DFT results

* a single Cu adatom on Ta(110) with Pb in a quarter of its top layer: r2SCAN+rVV10 (remark: this method missed its lab check on metal adatoms; the added element's arrangement is assumed) adatom adsorption energy, E_ads = E(slab+atom) − E(slab) − E(atom) -3.647 eV
* a single Au adatom on one layer of pseudomorphic Au on Ru(0001): RPBE (remark: the same calculation in r2SCAN+rVV10 missed its lab check on metal adatoms; the added element's arrangement is assumed) adatom adsorption energy, E_ads = E(slab+atom) − E(slab) − E(atom) -1.754 eV
* a single Rh adatom on Mo(100): r2SCAN+rVV10 (remark: this method missed its lab check on metal adatoms; the slab's magnetism may be an artefact) adatom adsorption energy, E_ads = E(slab+atom) − E(slab) − E(atom) -6.125 eV
* Ta monomer on Ir(111): r2SCAN+rVV10 (remark: this method missed its lab check on metal adatoms) adatom adsorption energy, E_ads = E(slab+atom) − E(slab) − E(atom) -8.335 eV
* C monomer on W(110): PBEsol (remark: not checked against measurements) adatom adsorption energy, E_ads = E(slab+atom) − E(slab) − E(atom) -8.637 eV
* a single Mo adatom on Co(0001) under 3% of biaxial compression: r2SCAN+rVV10 (remark: this method missed its lab check on metal adatoms) adatom adsorption energy, E_ads = E(slab+atom) − E(slab) − E(atom) -3.384 eV
* lone W ad-atom directly on RuAl(110), with no layer in between: r2SCAN+rVV10 (remark: this method missed its lab check on metal adatoms; the slab's magnetism may be an artefact) adatom adsorption energy, E_ads = E(slab+atom) − E(slab) − E(atom) -6.248 eV
* a single Ir adatom on bare MgO(100): r2SCAN+rVV10 (remark: this method missed its lab check on metal adatoms) adatom adsorption energy, E_ads = E(slab+atom) − E(slab) − E(atom) -2.081 eV
* single Ru adatom on 1.5% biaxially tensile-strained Cu(111): r2SCAN+rVV10 (remark: this method missed its lab check on metal adatoms) adatom adsorption energy, E_ads = E(slab+atom) − E(slab) − E(atom) -3.469 eV
* individual ruthenium atom adsorbed on Si(111) whose outermost atoms are each terminated by one fluorine atom: rev-vdW-DF2 (remark: the same calculation in r2SCAN+rVV10 missed its lab check on metal adatoms; it lies within the top layers, so is no ordinary adatom; an idealized termination) adatom adsorption energy, E_ads = E(slab+atom) − E(slab) − E(atom) -5.031 eV
* one ruthenium atom adsorbed on a 1T-phase SnS2 monolayer: r2SCAN+rVV10 (remark: this method missed its lab check on metal adatoms; functionals disagree on its spin) adatom adsorption energy, E_ads = E(slab+atom) − E(slab) − E(atom) -4.768 eV
* lone Si ad-atom directly on AlN(10-10), with no layer in between: HSE06+D3(BJ)//r2SCAN+rVV10 (remark: not checked against measurements) adatom adsorption energy, E_ads = E(slab+atom) − E(slab) − E(atom) -3.499 eV
* a single In adatom on bare InAs(110): rev-vdW-DF2 (remark: the same calculation in r2SCAN+rVV10 missed its lab check on metal adatoms) adatom adsorption energy, E_ads = E(slab+atom) − E(slab) − E(atom) -1.913 eV
* a single Ru adatom on Rh(111) under 3% of biaxial tension: PBEsol (remark: the same calculation in r2SCAN+rVV10 missed its lab check on metal adatoms; functionals disagree on its spin) adatom adsorption energy, E_ads = E(slab+atom) − E(slab) − E(atom) -5.802 eV
* a single Cu adatom on TiN(111), with a full layer of NH in the places of the next N: r2SCAN+rVV10 (remark: this method missed its lab check on metal adatoms; an idealized termination) adatom adsorption energy, E_ads = E(slab+atom) − E(slab) − E(atom) -2.079 eV
* lone P ad-atom directly on InP(110), with no layer in between: HSE06+D3(BJ)//r2SCAN+rVV10 (remark: not checked against measurements) adatom adsorption energy, E_ads = E(slab+atom) − E(slab) − E(atom) -2.369 eV